First-principles data

| Crystal | Symmetry | Case | Functional | Remark | Result |
|---|---|---|---|---|---|
| V$_2$ZrCrN$_4$ (vanadium zirconium chromium nitride) | Pmmm, no. 47 | - | TM | - | DOS near E$_F$ (about ±0.4 eV) 0.688 states/eV per atom; spin polarization near the Fermi level 45.59 %; maximum spin magnetic moment on a single atom 2.510 Bohr magnetons |
| CaPtAs (calcium platinum arsenide) | Pmc2$_1$, no. 26 | (110) surface plane, 7.8 Å film | EV93 | - | EA 2.89 eV |
| PdCoO$_2$ delafossite | - | gold on the cobalt site, 1 in 7 | hybrid DFT (HSE06) | - | DOS near E$_F$ (about ±0.4 eV) 0.270 states/eV per atom |
| Sn$_2$MnTe$_4$ (tin manganese telluride) | C2/m, no. 12 | - | DFT (r2SCAN) | - | DOS near E$_F$ (about ±0.2 eV) 0.340 states/eV per atom; spin polarization near the Fermi level 6.69 %; maximum spin magnetic moment on a single atom 3.960 Bohr magnetons |
| CaCu2As2 | P-3m1 | Si substituting for As, 1 in 18 | vdW-DF2 | doubtful: it includes the strain energy of another functional's geometry | ΔE$_{sub}$ 0.82 eV |
| Zr-Fe-Co-Ga compound ZrFeCoGa | F$\bar{4}$3m, no. 216 | neutral gallium monovacancy, 32-atom cell | DFT (PBEsol) | - | average outward breathing displacement of the defect's nearest neighbours 0.034 Å; largest host-atom relaxation distance 0.050 Å |
| Cs$_4$Pb$_4$I$_3$Cl$_9$ | Pm, no. 6 | - | DFT (PBEsol) | - | CBM effective mass 0.84 m₀ |
| NdRu2CP | Cmcm | - | TASK | - | DOS near E$_F$ (about ±0.4 eV) 1.035 states/eV per atom; spin polarization near the Fermi level 62.98 %; maximum spin magnetic moment on a single atom 3.118 Bohr magnetons |
| TlMnCl$_3$ (thallium manganese chloride) | Pnma, no. 62 | (010) surface plane, 5.6 Å film | hybrid DFT (HSE06) | - | EA 2.93 eV |
| LaYGe$_3$ (lanthanum yttrium germanide) | Cmcm, no. 63 | (001) surface plane, 8.0 Å film | hybrid DFT (HSE06) | doubtful: it includes the strain energy of another functional's geometry | surface energy 0.91 J/m^2 |
| BaAuZn$_2$Si (barium gold zinc silicide) | I4mm, no. 107 | cadmium on the zinc site, 1 in 10 | hybrid DFT (HSE06) | - | ΔE$_{sub}$ 0.08 eV |
| Sr3La3ScSe8 | R-3m | neutral La vacancy, 30-atom cell | DFT (r2SCAN) | - | average outward breathing displacement of the defect's nearest neighbours 0.026 Å; largest host-atom relaxation distance 0.190 Å |
| Mg-Ag-Cu-In compound MgAgCuIn | F$\bar{4}$3m, no. 216 | gallium on the indium site, 1 in 8 | DFT (PBEsol) | - | DOS near E$_F$ (about ±0.4 eV) 0.229 states/eV per atom |
| Zr$_6$PdTe$_2$ (zirconium palladium telluride) | P$\bar{6}$2m, no. 189 | (10$\bar{1}$0) surface plane, 6.7 Å film | DFT (r2SCAN) | - | surface energy 1.35 J/m^2 |
| Pd$_6$TeS$_5$ | R32, no. 155 | - | hybrid DFT (HSE06) | - | ΔH$_f$ -0.23 eV atom⁻¹ |
| Ca-Ag-Bi compound Ca$_4$Ag$_3$Bi | R$\bar{3}$m, no. 166 | neutral bismuth-on-calcium antisite (next to 5 Ag, 3 Bi and 6 Ca), 32-atom cell, from the pure elements | DFT (r2SCAN) | doubtful: it includes the strain energy of another functional's geometry | defect formation energy 1.19 eV |
| Sc$_4$InS$_2$ (scandium indium sulfide) | Cmcm, no. 63 | neutral indium monovacancy, 28-atom cell | HISS | - | DOS near E$_F$ (about ±0.4 eV) 0.479 states/eV per atom |
| La$_2$AsSe | Pmmn, no. 59 | germanium on the arsenic site, 1 in 8 | DFT (r2SCAN) | - | DOS near E$_F$ (about ±0.4 eV) 0.368 states/eV per atom |
| CoTeI | P2$_1$/m, no. 11 | freestanding sheet, 1 layer | DFT-LDA | - | ionization potential (IP) 5.08 eV |
| NaAg$_2$AsO$_4$ | I$\bar{4}$2m, no. 121 | (100) surface plane, 12.3 Å film | DFT-LDA | doubtful: it includes the strain energy of another functional's geometry | surface energy 0.73 J/m^2 |
| Ti-Nb compound TiNb$_3$ | Fm$\bar{3}$m, no. 225 | neutral titanium-on-niobium antisite (next to 8 Nb), 32-atom cell, Ti-rich | r2SCAN+SOC | - | defect formation energy 0.19 eV |
| Eu-Ir-Sn compound EuIrSn$_2$ | Cmcm, no. 63 | (001) surface plane, 3.7 Å film | HISS | - | magnetization M 1.92 μ_B/atom |
| Sc$_4$TeSe$_5$ | C2, no. 5 | - | DFT (r2SCAN) | - | ΔH$_f$ -1.83 eV atom⁻¹ |
| Mg-La-Au-Ag compound Mg$_4$La$_2$AuAg | Amm2, no. 38 | (110) surface plane, 4.0 Å film | DFT (PBEsol) | doubtful | DOS near E$_F$ (about ±0.2 eV) 0.959 states/eV per atom |
| NbWS3Se | - | sheet | hybrid DFT (HSE06) | - | DOS near E$_F$ (about ±0.4 eV) 0.289 states/eV per atom |
| Ti-Pt-Au compound TiPtAu | - | slab cut parallel to the (001) plane, about 8 Å thick (on the ordered crystal's own axes), with Zn for the outermost Au | hybrid DFT (HSE06) | - | DOS near E$_F$ (about ±0.2 eV) 0.408 states/eV per atom |
| Co2Pt6Ni | Fmmm | (010) surface, 11.2 Å film | DFT (r2SCAN) | - | DOS near E$_F$ (about ±0.2 eV) 0.847 states/eV per atom; spin polarization near the Fermi level -50.47 %; maximum spin magnetic moment on a single atom 2.252 Bohr magnetons |
| Nb6WC2N5 | P1 | neutral Nb vacancy (site 5 of 6), 28-atom cell, from the pure elements | r2SCAN+SOC | doubtful: it includes the strain energy of another functional's geometry | defect formation energy 5.11 eV |
| Y3Ga2Sn2 | C2/m | - | DFT (r2SCAN) | - | ρ 6.162 g/cm3; average nearest-neighbour interatomic distance 2.776 Å; a-axis lattice constant 11.20 Å; unit-cell parameter b 4.317 Å; cell parameter along the c axis 7.820 Å; conventional unit-cell parameter β 113.5 degrees |
| Ge3Si5C6 | P1 | S substituting for C (site 6 of 6), 1 in 12 | hybrid DFT (HSE06) | doubtful: the cell isn't fully relaxed | ΔE$_{sub}$ 2.35 eV |
| YCoSb$_2$ (yttrium cobalt antimonide) | P4/nmm, no. 129 | neutral yttrium monovacancy, 32-atom cell, from the pure elements | PET-OMat-S (machine-learned potential) | - | defect formation energy 3.14 eV |
| Ca-Pd-Cu-Ga compound CaPdCuGa$_2$ | I$\bar{4}$m2, no. 119 | (100) surface plane, 8.5 Å film | r2SCAN+SOC | - | work function Φ 3.84 eV |